Simulation summary

Tl-doped Au Σ5 (310)[001] symmetric tilt grain boundary (fcc), most stable site, one solute atom per 0.54 nm² by r2SCAN => distance from the Tl solute to the nearest Au atom 2.92 angstrom, atoms-in-molecules (AIM) charge of the Tl solute atom 0.55 e, Voronoi volume VV of solute Tl 21.7 Å^3